Calculated properties

Compound  Space group  Case  Functional  Remark  Result
(1 1 0)-oriented SnPd4Mg5 surface  P4/mmm, tetragonal  film 4.4 angstroms in thickness  r2SCAN  -  work function Φ 3.97 eV
(1 1 0)-oriented Ga2NiCa surface  Cmcm, orthorhombic  film 3.7 angstroms in thickness  r2SCAN+SOC  doubtful: it includes the strain energy of another functional's geometry  specific surface energy 1.13 J m⁻²
InRh2Mg  Fm-3m, cubic  -  PBEsol  -  formation enthalpy -0.52 eV/atom
(11-20)-oriented Ru5Mo2 surface  R-3m, rhombohedral  film 5.4 angstroms in thickness  PBEsol  -  specific surface energy 3.02 J m⁻²
Mo4S7Te  P3m1, trigonal  neutral vacancy on the sulfur sublattice (site 3 of 7), 36-atom simulation cell  HSE12  -  calculated largest gap near EF 0.402 eV; calculated gap between the highest occupied and lowest unoccupied levels 0.402 eV
MoFePtNi  I-4m2  (100) surface, 5.4 Å film  BEEF-vdW  -  work function Φ 4.83 eV
Sn3Hf2S9Se  Cm, monoclinic  2D slab, N = 2 layers  HSEsol  -  calculated electronic band gap 1.68 eV
MnGaGe  P4/nmm  Sb substituting for Ge, 1 in 8  BEEF-vdW  -  DOS within ~0.4 eV of EF 0.571 states/eV per atom; spin polarization around the Fermi energy 7.93 %; largest on-site spin moment 2.619 μB
(1 0 0)-oriented tetragonal double perovskite AuAgCs2Cl6 surface  -  film 3.6 angstroms in thickness  HSE06  -  electron affinity (EA) 4.52 eV
Ag2GeS2Te  Cmc21, orthorhombic  -  PET-OMat-S (machine-learned potential)  -  formation enthalpy -0.18 eV/atom
Cd3Mg2STe4  R3m, rhombohedral  -  rSCAN  doubtful: it includes the strain energy of another functional's geometry  formation enthalpy -0.80 eV/atom
RbPdF6  R-3m  (11-20) surface, 11.6 Å film  vdW-DF3-opt1  -  DOS within ~0.2 eV of EF 1.456 states/eV per atom